Simulation summary

| Formula | Space group | Case | Functional | Volume [Å³/atom] |
|---|---|---|---|---|
| AuIrS4 | No. 10 | +2.25% equibiaxial strain in (001) | DFT-HSE06 | 19.6 |
| Zn3Rh4As | No. 139 | - | r2SCAN+SOC | 13.4 |